First-principles data

* HfZrC2 (P4/mmm), +0.5% uniaxial strain along [001]: PBE density of states within about 0.2 eV of the Fermi level 0.140 states/eV per atom, energy relative to the unstrained cell 0.417 meV/atom, uniaxial stress, positive in tension 2.158 GPa
* InBP2 (P-4m2), +1.5% biaxial strain in the (001) plane: PET-OMAD-S (machine-learned potential) volume 17.8 Å³/atom
* TaWSe4, sheet, +0.5% uniaxial strain in its plane, at right angles to a shortest lattice vector: PW91 density of states within about 0.2 eV of the Fermi level 0.515 states/eV per atom
* TiSnS3Se (P3m1): rev-vdW-DF2 formation energy -0.89 eV/atom
* orthorhombic InS, at a pressure of 3 GPa: PBEsol (remark: doubtful) mean electronic relative permittivity 12.55, long-wavelength refractive index (mean over directions) 3.543
* TlLuS₂ (R3̄m, rhombohedral): PBEsol volume 24.0 Å³/atom
* Sc3AlN4 (P21/m): r2SCAN calculated smallest direct gap 0.659 eV
* Ni₂Sb₂S₃Se₃ (R3, rhombohedral): optB88-vdW density of states within about 0.2 eV of the Fermi level 0.681 states/eV per atom
* AlB2-type HoB₂: WC calculated band gap 0.00 eV
* fluorite CdF2 (Fm-3m), -1.2% biaxial strain in the (001) plane: PBEsol density 6.495 g/cm³, mean distance to the nearest neighbour 2.320 Å, shortest distance from Cd to its first shell of neighbours 2.320 Å, longest distance from Cd to its first shell of neighbours 2.320 Å, strain normal to the (001) plane 0.967 % [experimental value: unstrained CdF2 (Fm-3m): density 6.33 g/cm³ (298 K)]
* MoNi (P4/mmm, tetragonal), biaxial ε∥ = +1.6%, (001) plane: WC density of states within about 0.2 eV of the Fermi level 1.042 states/eV per atom, mean Fermi velocity 3.872 10⁵ m/s
* TiMoCN (P3m1, trigonal), fixed ZrMoCN cell: TPSS density of states within about 0.2 eV of the Fermi level 0.913 states/eV per atom, mean Fermi velocity 2.417 10⁵ m/s